Calculated properties

r2SCAN+U run on LiTl2Cr3F12 (space group C2) finished: nearest neighbours (Cr–F) = 1.85 Å, nearest neighbours (Li–F) = 1.93 Å, nearest neighbours (Tl–F) = 2.58 Å
r2SCAN run on Bi3Cl4LaO4 (space group Amm2, No. 38) finished: nearest neighbours (Bi–O) = 2.24 Å, nearest neighbours (La–O) = 2.44 Å, nearest neighbours (La–Cl) = 2.99 Å, nearest neighbours (Bi–Cl) = 3.08 Å
r2SCAN+rVV10 run on AgInLa2Te5 (space group Cmc21, No. 36) finished: nearest neighbours (Ag–Te) = 2.75 Å, nearest neighbours (In–Te) = 2.79 Å, nearest neighbours (La–Te) = 3.28 Å
r2SCAN+rVV10 run on LiNa2PSe4 (space group I-4, No. 82) finished: nearest neighbours (P–Se) = 2.21 Å, nearest neighbours (Li–Se) = 2.53 Å, nearest neighbours (Na–Se) = 2.86 Å
r2SCAN+U run on Ba2NpO6Pt (space group C2/m, No. 12) finished: nearest neighbours (Np–O) = 1.96 Å, nearest neighbours (Pt–O) = 2.01 Å, nearest neighbours (Ba–O) = 2.65 Å
r2SCAN run on Co14NiPt (space group Amm2, No. 38) finished: nearest neighbours (Co–Co) = 2.44 Å, nearest neighbours (Ni–Pt) = 2.49 Å
r2SCAN run on Ni3Te2 (space group R32, No. 155) finished: nearest neighbours (Ni–Te) = 2.51 Å
r2SCAN run on CFeInSc2 (space group P4/mmm, No. 123) finished: nearest neighbours (Fe–C) = 1.90 Å, nearest neighbours (Sc–C) = 2.32 Å, nearest neighbours (Sc–In) = 3.00 Å
r2SCAN+rVV10 run on C16H8I2N2O2 (space group P21/c, No. 14) finished: nearest neighbours (H–N) = 1.02 Å, nearest neighbours (C–H) = 1.08 Å, nearest neighbours (C–O) = 1.23 Å, nearest neighbours (C–C) = 1.36 Å, nearest neighbours (C–I) = 2.10 Å
r2SCAN+U run on Rb3Ag2NpBr9 (space group P-3m1) finished: nearest neighbours (Ag–Br) = 2.72 Å, nearest neighbours (Np–Br) = 2.77 Å, nearest neighbours (Rb–Br) = 3.50 Å
r2SCAN run on GeO5Sr3 (space group P-43m, No. 215) finished: nearest neighbours (Ge–O) = 1.75 Å, nearest neighbours (Sr–O) = 2.53 Å
r2SCAN run on Fe2PdZr8 (space group C2/m, No. 12) finished: nearest neighbours (Zr–Fe) = 2.32 Å, nearest neighbours (Zr–Pd) = 2.82 Å
r2SCAN+rVV10 run on Ba3BiP (space group P21/c, No. 14) finished: nearest neighbours (Ba–P) = 3.13 Å, nearest neighbours (Ba–Bi) = 3.51 Å
r2SCAN run on Ca2Cs3F9Na (space group P-3m1, No. 164) finished: nearest neighbours (Ca–F) = 2.24 Å, nearest neighbours (Na–F) = 2.30 Å, nearest neighbours (Cs–F) = 3.15 Å
r2SCAN+rVV10 run on BiGa2Sn2 (space group P4/mbm, No. 127) finished: nearest neighbours (Ga–Sn) = 3.01 Å, nearest neighbours (Sn–Bi) = 3.25 Å
r2SCAN run on C2CuNaO6 (space group R-3, No. 148) finished: nearest neighbours (C–O) = 1.28 Å, nearest neighbours (Cu–O) = 1.99 Å, nearest neighbours (Na–O) = 2.36 Å